Computed values

Formula, Space group, Case, Method, Result
Na4Mn4PAs3, P4mm, "(100) biaxial strain, ε = +0.8%", GGA-PBEsol, volume per atom 18.8 Å^3/atom
Te4Se5, P1, "P1 site ordering, fraction of unlike pairs = 89%", GGA-PBEsol, E_form -0.01 eV per atom